## Cu1 Fe1 Nb3 (Fmmm)
GAM results
remark: doubtful: it includes the strain energy of another functional's geometry
formation energy per atom: 0.36 eV atom⁻¹

## Ag1 Pt3 (11-20) surface (R-3m), t_film = 5.5 Å
PET-OMat-S (machine-learned potential) results
surface formation energy: 1.68 J m-2

## TiMn2Al (Fm-3m), neutral Ti vacancy, 32-atom cell, from the pure elements
PET-OMat-S (machine-learned potential) results
defect formation enthalpy ΔH_f: 2.74 eV

## Cd2OSe (Cmc21), (110) surface, 10.8 Å film
N12 results
remark: doubtful: the cells may differ in a second way, such as a distortion that only some of them made, so their differences needn't come from the stated change
ionisation energy: 5.30 eV

## Al1 Rh1 Ru1 Ti1 (F-43m), Zn_Al, 1 out of 8
optB88-vdW results
electronic DOS in a window of about ±0.4 eV centered on the Fermi energy: 0.247 states/eV per atom

## Al2 Ge1 O7 Si1 (Cc), Vac_O⁰ (site 3 of 7), 44-site supercell, all Δμ = 0 relative to the elemental phases
GGA-PBEsol results
defect formation enthalpy ΔH_f: 6.29 eV

## B4 Nb1 (C2/m)
GGA-PBEsol results
electronic DOS in a window of about ±0.4 eV centered on the Fermi energy: 0.280 states/eV per atom
G_Hill: 199.3 GPa
VRH-averaged elastic modulus E: 474.4 GPa
ν_H: 0.190
longitudinal sound speed in the polycrystalline material: 10.16 km s⁻¹
shear sound speed (polycrystalline): 6.286 km s⁻¹

## Y5 Zn1 (101) surface (P4/mmm), t_film = 10.2 Å
r²SCAN results
remark: doubtful: it includes the strain energy of another functional's geometry
surface formation energy: 1.21 J m-2